Simulation summary

formula	symmetry	system	theory	remark	result
TaW4Ir5	P4/mmm	(110)-oriented surface, 5.9 Å film	optB88-vdW	-	mean density of states in a window of roughly ±0.2 eV centred on E_F 1.004 states/eV per atom
Zr4CrZn3	P4/mmm	-	HISS	-	mean density of states in a window of roughly ±0.2 eV centred on E_F 0.575 states/eV per atom
SrAuZnSi2	I-4m2	(100)-oriented surface, 4.3 Å film	r2SCAN+SOC	-	mean density of states in a window of roughly ±0.2 eV centred on E_F 0.300 states/eV per atom
TiCuGeSi	P4/nmm	(100)-oriented surface, 9.0 Å film	vdW-DF3-opt2	-	mean density of states in a window of roughly ±0.2 eV centred on E_F 0.688 states/eV per atom
ordered RhAs0.5Sb0.5	P21/c	(001)-oriented surface, 14.4 Å film	r2SCAN+SOC	-	mean density of states in a window of roughly ±0.2 eV centred on E_F 0.608 states/eV per atom
PtAu5Ag4	P4/mmm	-	HSE06 hybrid DFT	-	mean density of states in a window of roughly ±0.2 eV centred on E_F 0.278 states/eV per atom
Fe6PtNi2	C2/m	-	AM05	-	mean density of states in a window of roughly ±0.2 eV centred on E_F 0.919 states/eV per atom; spin polarisation of the electronic states near the Fermi level -31.23 %; largest on-site spin moment 2.571 Bohr magnetons
Ga	Cmcm	(010)-oriented surface, 12.0 Å film	HSE06 hybrid DFT	-	mean density of states in a window of roughly ±0.2 eV centred on E_F 0.368 states/eV per atom
TiMoC	R3m	(11-20)-oriented surface, 6.0 Å film	HSE06 hybrid DFT	-	mean density of states in a window of roughly ±0.2 eV centred on E_F 0.538 states/eV per atom
TaNi2S3	P21/m	freestanding sheet, 2 layers	rev-vdW-DF2	-	mean density of states in a window of roughly ±0.2 eV centred on E_F 0.711 states/eV per atom
SrPd2InSi	P4/nmm	(100)-oriented surface, 6.5 Å film	DFT (PBEsol)	-	mean density of states in a window of roughly ±0.2 eV centred on E_F 0.503 states/eV per atom
Pu2Ni2Sn	P4/mbm	-	HSE06 hybrid DFT	not the ground state	mean density of states in a window of roughly ±0.2 eV centred on E_F 0.486 states/eV per atom; spin polarisation of the electronic states near the Fermi level 33.50 %; largest on-site spin moment 4.702 Bohr magnetons
Ni4Cu3Al	I4/mmm	(100) surface, 9.0 Å film	HSE12s	-	mean density of states in a window of roughly ±0.2 eV centred on E_F 0.347 states/eV per atom
Ca2AlF8	-	(100)-oriented film, about 13 Å thick (on the ordered crystal's own axes), with Sr for the outermost Ca	DFT (PBEsol)	-	mean density of states in a window of roughly ±0.2 eV centred on E_F 1.005 states/eV per atom
HfZrGa2	I-4m2	(001) surface, 10.1 Å film	r2SCAN meta-GGA	-	mean density of states in a window of roughly ±0.2 eV centred on E_F 0.418 states/eV per atom
Nb4ZnSi	P4/mcc	(101)-oriented surface, 5.9 Å film	r2SCAN+SOC	-	mean density of states in a window of roughly ±0.2 eV centred on E_F 0.860 states/eV per atom
La3Ni2Ge2	Immm	(010) surface, 8.6 Å film	N12	-	mean density of states in a window of roughly ±0.2 eV centred on E_F 0.817 states/eV per atom
ordered Hf0.6Ti0.4N	I4/mmm	(110)-oriented surface, 8.8 Å film	r2SCAN+SOC	doubtful	mean density of states in a window of roughly ±0.2 eV centred on E_F 0.442 states/eV per atom
HfCo2Al5	I4/mmm	(100)-oriented surface, 5.9 Å film	r2SCAN meta-GGA	-	mean density of states in a window of roughly ±0.2 eV centred on E_F 0.860 states/eV per atom
Au3In2Bi2	C2/m	(001) surface, 17.2 Å film	r2SCAN+D3(BJ)+SOC	-	mean density of states in a window of roughly ±0.2 eV centred on E_F 0.351 states/eV per atom
Al2C	P63/mmc	(10-10)-oriented surface, 13.5 Å film	vdW-DF-C09	-	mean density of states in a window of roughly ±0.2 eV centred on E_F 0.072 states/eV per atom
Hf2TiVN4	R-3m	-	r2SCAN meta-GGA	-	mean density of states in a window of roughly ±0.2 eV centred on E_F 0.470 states/eV per atom; polycrystalline shear modulus in the Voigt-Reuss-Hill approximation 174.6 GPa; Young's modulus E in the Hill approximation 432.8 GPa; elastic constant C11 494.5 GPa; elastic constant C12 163.1 GPa; elastic constant C13 173.4 GPa
PdAg4Sn	-	(100)-oriented film, about 9 Å thick (on the ordered crystal's own axes), with Ni for the outermost Ag	DFT (PBEsol)	-	mean density of states in a window of roughly ±0.2 eV centred on E_F 0.640 states/eV per atom
SrAg2In5	Immm	-	HSE06 hybrid DFT	-	mean density of states in a window of roughly ±0.2 eV centred on E_F 0.275 states/eV per atom
ordered Zr0.4Ti0.6C	Immm	(010)-oriented surface, 8.9 Å film	SOGGA	-	mean density of states in a window of roughly ±0.2 eV centred on E_F 0.174 states/eV per atom
SnSbTe3	P21/m	sheet, 1 layer	r2SCAN+rVV10	-	mean density of states in a window of roughly ±0.2 eV centred on E_F 0.435 states/eV per atom
rock-salt SnAs	-	-	r2SCAN+rVV10	-	mean density of states in a window of roughly ±0.2 eV centred on E_F 0.311 states/eV per atom; ⟨v_F⟩ 15.04 10⁵ m/s
Mg4Bi2N	I4/mmm	(100)-oriented surface, 6.5 Å film	DFT (PBEsol)	-	mean density of states in a window of roughly ±0.2 eV centred on E_F 0.436 states/eV per atom
Co2Pd2Ni	I4mm	(110)-oriented surface, 3.7 Å film	HSE06 hybrid DFT	-	mean density of states in a window of roughly ±0.2 eV centred on E_F 0.239 states/eV per atom; spin polarisation of the electronic states near the Fermi level -15.87 %; largest on-site spin moment 2.304 Bohr magnetons
NbRh5In4	P4/mmm	(110) surface, 8.6 Å film	WC	-	mean density of states in a window of roughly ±0.2 eV centred on E_F 0.700 states/eV per atom
B19 WIr	Pmma	(001) surface, 9.6 Å film	DFT-LDA	-	mean density of states in a window of roughly ±0.2 eV centred on E_F 0.861 states/eV per atom
SrPtZn	Pnma	(010)-oriented surface, 8.9 Å film	HSE03+SOC	doubtful	mean density of states in a window of roughly ±0.2 eV centred on E_F 0.373 states/eV per atom